Ti12Si12C23As (space group P3m1) by DFT (r2SCAN) (remark: doubtful: the moment doesn't fit the electron count, so bands are partly filled on this k-mesh) => largest local spin magnetic moment μ<sub>spin</sub> 0.152 μB
MnBi<sub>2</sub>Te<sub>4</sub> (space group R-3m), two-dimensional crystal, 1 layer thick by revTPSS => largest local spin magnetic moment μ<sub>spin</sub> 4.193 μB